DFT results

An atomically thin sheet of Hf₂TiSe₄Te₂ (space group Cm) (2L) was studied in r2SCAN+rVV10, where its density of states within about 0.2 eV of the Fermi energy equals 0.210 states/eV per atom.